First-principles data

r²SCAN+U predicts that the (100) surface of CrMnO6Sn in P42nm (2 O termination above O) has a γ_surf of 1.28 J/m².
r²SCAN with HSE06 band edges predicts that interstitial N in GaAl7N8 in Cm (in the growth that favours it most) has a formation energy at the VBM for charge state +2 of 3.00 eV, a formation energy at the VBM for charge state 0 of 5.94 eV, a formation energy at the VBM for charge state -1 of 8.68 eV, a formation energy at the VBM for charge state -2 of 14.57 eV and a formation energy at the VBM for charge state -3 of 18.84 eV.
HSE06 predicts that LaGdO2I2 in P4mm has a computed monolayer band gap of 4.66 eV.
r²SCAN on a learned potential's paths gives migration of the nitrogen vacancy in N8SiTi7 in Fm-3m (path: the easiest) a migration energy barrier of 2.38 eV.
HSE06 gives Li vacancy in Li2ScIO6 in R3 (site 3a at 0 0 0.49) (remark: further charges may be stable) a transition level ε(+/0) measured from the VBM of 0.44 eV, a transition level ε(+/0) measured down from the CBM of 4.22 eV, a transition level ε(0/−) measured from the VBM of 0.76 eV and a transition level ε(0/−) measured down from the CBM of 3.91 eV.
r2SCAN predicts that O4SnSr2 in Cmce has a volume of 14.9 Å³ per atom.
r2SCAN gives the (101) surface of BaCu2O3 in Cmmm (BaCu2O3 termination above BaCu2O3) an out-of-plane displacement of outer copper atoms (positive away from the slab centre) of -0.28 Å and an out-of-plane displacement of outer barium atoms (positive away from the slab centre) of 0.00 Å.
r2SCAN gives the (100) surface of brannerite-type O6V2Zn in C2/m (half a plane of Zn termination above O, from the bulk band edges) an electron affinity χ of 5.05 eV.
HSE06 predicts that the (11-1) surface of PdSO4 in C2/c (ending in O over SO, from the bulk band edges) has an electron affinity χ of 5.28 eV.
r²SCAN with HSE06 band edges predicts that interstitial Sr in Sr(OH)2 in Pnma (in the growth that favours it most) (remark: further charges may be stable) has a defect formation energy at mid-gap of 1.41 eV.
HSE06 predicts that a nitrogen-on-oxygen substitution adjacent to lithium in an interstitial position in monoclinic HfO2 in P21/c has a transition level ε(3+/2+) measured from the VBM of 1.42 eV, a transition level ε(3+/2+) measured down from the CBM of 4.27 eV, a transition level ε(2+/0) measured from the VBM of 1.43 eV and a transition level ε(2+/0) measured down from the CBM of 4.25 eV.
HSE06 predicts that B on C's site next to Cl on C's site in 4H-SiC in P63mc has an association energy (> 0 is attractive) for p-type limit, E_F = E_v of 0.77 eV, an association energy (> 0 is attractive) for E_F = E_v + E_g/2 of 1.46 eV, an association energy (> 0 is attractive) for n-type limit, E_F = E_c of 0.13 eV and an association energy (> 0 is attractive) for neutral defects of 2.73 eV.
r²SCAN with HSE06 band edges predicts that a zirconium-on-neodymium substitution in ClNdO in P4/nmm has a zero-phonon line energy E_ZPL for capture of a hole by the defect with charge 0 of 4.59 eV, an E_rel (h⁺ capture at q = 0) of 0.77 eV, an average phonon energy for hole capture in charge state 0 of 58 meV, a lower bound on the Huang–Rhys factor S for hole capture in charge state 0 of 13.1, a classical barrier for nonradiative hole capture in charge state 0 of 4.76 eV and an emission peak energy for radiative hole capture in charge state 0 of 3.82 eV.
r2SCAN gives the (100) surface of Ca3Ge2As4 in P21/c (ending in Ca (out of CaGe) over half a plane of As, As, Ge (out of CaGe) and 2 Ca) a γ_surf of 0.81 J/m².
r²SCAN+rVV10 with HSE06 band edges gives hydrogen in an interstitial position in Ag3S2SbSe2 in C2 (in the growth that favours it most) a defect formation energy at mid-gap of 1.04 eV.
r²SCAN with HSE06 band edges gives hydrogen in an interstitial position in B2Ba2CaO6 in C2/m a transition level ε(+/−) measured from the VBM of 3.50 eV and a transition level ε(+/−) measured down from the CBM of 2.40 eV.
HSE06 predicts that an yttrium-site vacancy in O4SrY2 in Cmcm has a transition level ε(3+/2+) measured from the VBM of 0.56 eV, a transition level ε(3+/2+) measured down from the CBM of 4.14 eV, a transition level ε(2+/+) measured from the VBM of 0.84 eV, a transition level ε(2+/+) measured down from the CBM of 3.86 eV, a transition level ε(+/0) measured from the VBM of 1.03 eV and a transition level ε(+/0) measured down from the CBM of 3.67 eV.
r²SCAN with HSE06 band edges gives O on F's site in SrCaNF in R3m (remark: further charges may be stable) an unpaired-spin count for q = 0 of 1 and an unpaired-spin count for q = -1 of 0.00.
r²SCAN with HSE06 band edges predicts that a lithium-on-zinc substitution in CdMg2S4Zn in I-42m has an unpaired-spin count for q = +1 of 0.00, an unpaired-spin count for q = 0 of 1 and an unpaired-spin count for q = -1 of 0.00.
HSE06 predicts that a tellurium-site vacancy in MgO6Sr2Te in C2/m has a transition level ε(3+/2+) measured from the VBM of 0.76 eV, a transition level ε(3+/2+) measured down from the CBM of 3.82 eV, a transition level ε(2−/6−) measured from the VBM of 3.24 eV and a transition level ε(2−/6−) measured down from the CBM of 1.34 eV.
r²SCAN with HSE06 band edges gives a fluorine-site vacancy in BaF6Hf in Cmme (site 16o at 0.19 0.13 0.75) (remark: further charges may be stable) an unpaired-spin count for q = +1 of 0.00, an unpaired-spin count for q = 0 of 1 and an unpaired-spin count for q = -1 of 0.00.
r2SCAN predicts that a neutral Cu vacancy in CuAlSeS in I212121 (Cu-rich) has a defect formation energy of 0.46 eV.
r2SCAN predicts that the (001) surface of PdSiZr in Pnma (Pd termination above Si) has an out-of-plane displacement of outer palladium atoms (positive away from the slab centre) of -0.21 Å.
r²SCAN with HSE06 band edges predicts that Ca on Ti's site in anatase TiO2 in I41/amd (remark: further charges may be stable) has a transition level ε(2+/2−) measured from the VBM of 0.97 eV and a transition level ε(2+/2−) measured down from the CBM of 2.67 eV.